First-principles data

## rutile SnO₂, Al replacing Sn, charge +1, spin 1, about C1 symmetry, nucleus: Sn with 6 O at 2.06 to 2.09 Å, 3.68 Å from the atom with the most spin
HSE06 hybrid DFT results
remark: the isotropic part lacks core polarization
a_iso(¹¹⁹Sn): 14.9 MHz
anisotropic ¹¹⁹Sn hyperfine coupling constant b (A∥ = a + 2b): -0.27 MHz